compound & space group & theory & mean atomic volume [Å^3/atom] \\
\hline
rhombohedral Lu2Te3 & No. 166 & r²SCAN & 34.2 \\